DFT results

## MnSnS4 (space group P2/m, No. 10), opposite spins on successive (010) layers
BEEF-vdW results
remark: doubtful: it includes the strain energy of another functional's geometry
total energy relative to the ferromagnetically initialized calculation: 39.61 meV per Mn atom

## TiS2, two-dimensional crystal, ε_biax = +2% in plane
r2SCAN meta-GGA results
valence band maximum below the vacuum level: 6.31 eV

## TaCu3Al2 (space group P63/mmc)
AM05 results
remark: doubtful: it includes the strain energy of another functional's geometry
ΔEf: -0.17 eV/atom

## nitronium nitrate (N2O5) (space group P63/mmc, No. 194)
HSE06+D3 results
cell length a: 5.453 Å
lattice parameter c: 6.525 Å
crystal density: 2.135 g/cm³
average distance from each atom to its closest neighbor: 1.195 Å
shortest N–neighbor distance in the first coordination shell: 1.122 Å
largest N–ligand distance in the first coordination shell: 1.250 Å
measured: a = 5.45, c = 6.66 Å (293 K), density 2000 kg/m³, or 2 g/cm³ (solid, 298 K)

## Pd2AuTe6 (space group P-31m)
r2SCAN meta-GGA results
electronic DOS in a window of about ±0.2 eV centered on the Fermi energy: 0.503 states/eV per atom

## MgSnTe2 (space group P4/nmm, No. 129)
MS2 results
calculated E_gap: 0.00 eV

## SnC2N2Se2 (space group P-1), at 3 GPa
MS1 results
remark: doubtful
hole effective mass (harmonic mean over directions): 0.754 m_e

## LaN2 (space group Fm-3m, No. 225)
HSE06 hybrid DFT results
ΔEf: 0.95 eV/atom

## SbSeBr (space group P3m1), P3m1 order with 25% unlike pairs
HSE06+D3(BJ) results
calculated E_gap: 0.00 eV
measured: SbSeBr (SbSI type, Pnma): band gap 1.84 eV

## AgCd2GaTe4 (space group I-42m, No. 121)
MACE-MPA-0 (machine-learned potential) results
lowest zone-center optical phonon frequency (negative if imaginary): 33.68 cm^-1

## TiW5Ge2 (space group P-4m2, No. 115), P = 12 GPa
PET-OMat-S (machine-learned potential) results
atomic volume: 14.9 Å3/atom

## WHfSi3C5 (space group P3m1, No. 156)
GGA-PBEsol results
electronic DOS in a window of about ±0.2 eV centered on the Fermi energy: 0.342 states/eV per atom

## Ba5Mg (space group Cmmm, No. 65)
DFT-LDA results
electronic DOS in a window of about ±0.2 eV centered on the Fermi energy: 1.421 states/eV per atom

## delafossite CuInO2
HSE06 hybrid DFT results
calculated E_gap: 1.69 eV

## hexagonal Gd2O3 (space group P-3m1, No. 164), +1.5% biaxial strain in (10-10), no Poisson relaxation
HSE06 hybrid DFT results
remark: doubtful: the k-points may have missed a band edge, or a crossing of bands
calculated E_gap: 5.47 eV
measured: unstrained Gd2O3 (Ia-3): band gap 5.5 eV

## CaRh3Ge2 (space group P6/mmm, No. 191)
GGA-PBEsol results
atomic volume: 16.8 Å3/atom

## CsCdTlP2 (space group C2/m, No. 12)
r2SCAN meta-GGA results
⟨d⟩ from the Tl site to its 6 NNs: 3.064 Å

## CoIn2TiO6 (space group R3, No. 146), +2.25% biaxial strain in (0001), no Poisson relaxation
HSE06 hybrid DFT results
total magnetic moment per atom: 0.30 μ_B/atom

## TiRe2S4Se2 (space group P3m1, No. 156)
PBEsol+DMFT results
maximum PM-phase persistent d-shell moment: 0.063 μ_B
highest instantaneous on-site magnetic moment of the d electrons: 1.496 μ_B
quasiparticle mass renormalisation: 1.023

## TaVCo2 (space group P21/m), at 12 GPa
r2SCAN meta-GGA results
atomic volume: 12.2 Å3/atom

## Rh5PtNi4 (space group P3m1, No. 156), -2.4% strain applied along the [0001] axis
HSE12 results
remark: doubtful: the cells may be in different spin or electronic states, so their differences needn't come from the stated change
electronic DOS in a window of about ±0.2 eV centered on the Fermi energy: 0.293 states/eV per atom
electron spin polarization in an energy window around EF: -10.18 %
largest local magnetic moment (spin contribution): 1.536 μ_B

## PtAsS (space group P213)
HSE06 hybrid DFT results
atomic volume: 17.6 Å3/atom

## W2Ir3Ru3 (space group P-3m1, No. 164)
r2SCAN meta-GGA results
calculated E_gap: 0.00 eV

## KHBr2 (space group I4/mcm, No. 140), shear strain of +4.5% between the [001] and [100] directions
r2SCAN meta-GGA results
electron band mass: 0.36 m_e

## RhCoAl2 (space group P4/mmm, No. 123), P4/mmm-ordered, unlike-pair fraction 67%
r2SCAN meta-GGA results
remark: doubtful
total magnetic moment per atom: 0.06 μ_B/atom

## Mg2YbWO6 (space group R3, No. 146)
GGA-PBEsol results
remark: doubtful
hole effective mass (harmonic mean over directions): 1.046 m_e

## NdOI (space group P4/nmm, No. 129)
optB88-vdW+U results
largest local magnetic moment (spin contribution): 2.927 μ_B

## RbCdBiBr6 (space group P312)
HSE06 hybrid DFT results
crystal density: 4.118 g/cm³
average distance from each atom to its closest neighbor: 2.886 Å
cell length a: 7.351 Å
lattice parameter c: 7.637 Å
⟨d⟩ from the Rb site to its 6 NNs: 3.504 Å

## SiCl2F3I (space group Cmce, No. 64), P = 0.5 GPa
rVV10 results
cell length a: 6.455 Å
cell parameter along the b axis: 8.113 Å
lattice parameter c: 23.22 Å
crystal density: 3.090 g/cm³
average distance from each atom to its closest neighbor: 1.988 Å

## Pt4Cu3Al (space group I4/mmm), -1% biaxial strain in the (001) plane
GGA-PBEsol results
electronic DOS in a window of about ±0.2 eV centered on the Fermi energy: 0.404 states/eV per atom
E(ε) − E(0): 1.449 meV/atom
mean in-plane stress σ∥ (positive = tensile): -1.844 GPa

## PbHg3S4 (space group P-43m, No. 215)
BLYP results
remark: without LO-TO splitting
maximum zone-center phonon frequency (no LO-TO splitting): 224 cm^-1

## HgCoC4N4Se4 (space group I-4, No. 82), (001) biaxial strain, ε = +0.8%
HSE06 hybrid DFT results
hole effective mass (harmonic mean over directions): 2.516 m_e
largest local magnetic moment (spin contribution): 2.604 μ_B
E(ε) − E(0): 0.162 meV/atom
mean in-plane stress σ∥ (positive = tensile): 0.126 GPa